## Ni2AuAl in P4/mmm, No. 123, (111) face, no spin
r²SCAN results
surface energy γ: 1.72 J/m2

## Fe6Co in R-3m, No. 166
r²SCAN results
net magnetization: 2.50 Bohr magnetons per atom